Computed values

- Mg2Y3Li (P4/mmm): PBEsol ΔH_f -0.02 eV/atom
- Ti6ZnTe2 (P-62m, #189): PBEsol ΔH_f -0.42 eV/atom
- VNb2C2 (R-3m, #166): r2SCAN+D3(BJ)+SOC ΔH_f -0.61 eV/atom
- CsCu2BiCl6 (R-3, #148): r²SCAN ΔH_f -1.16 eV/atom
- MgPt4AgSb (P4/mmm, #123): PET-OMat-S (machine-learned potential) ΔH_f -0.41 eV/atom
- GaSc2In2N5 (C2/m): r²SCAN ΔH_f -0.86 eV/atom
- In4AuSb2As3 (Imm2): LDA (remark: doubtful: it includes the strain energy of another functional's geometry) ΔH_f -0.03 eV/atom
- SrMgAu2Sn (I-4m2, #119): r²SCAN ΔH_f -0.66 eV/atom
- Cs2MnI5Br (I4mm, #107): PBEsol ΔH_f -1.12 eV/atom
- MgHfRuPt (F-43m, #216): HSE06 ΔH_f -0.92 eV/atom
- BaZnCd3 (I4mm, #107): r²SCAN ΔH_f -0.27 eV/atom
- Cd3Hg2S4Te (Imm2, #44): PET-MAD-S 1.6 (machine-learned potential) ΔH_f -0.54 eV/atom
- Cd3HgS4 (P-43m): rev-vdW-DF2 ΔH_f -0.61 eV/atom
- CdY2Ag (P4/mmm, #123): PET-MAD-S 1.6 (machine-learned potential) ΔH_f -0.37 eV/atom
- TiNb2Co6Ga3 (Immm, #71): r²SCAN ΔH_f -0.41 eV/atom
- ScTi2Zn6 (P6/mmm, #191): PET-OMat-S (machine-learned potential) ΔH_f -0.24 eV/atom